DFT results

Within LAK on r²SCAN geometries, an In atom (bonded to 6 O at 2.09 to 2.55 Å) in a-InGaZnO₄ obtained at a quenching rate of 3 K ps⁻¹ (pristine structure from quench run 7) (remark: such values missed their lab check, which had only other elements; a learned potential made the glass) is found to have a quadrupole coupling C_Q of ¹¹⁵In of 266 MHz.